First-principles data

Sr3Ga3Ge2SbO14 [P321] | r2SCAN (remark: without LO-TO splitting) | maximum zone-center phonon frequency (no LO-TO splitting) 834 cm^-1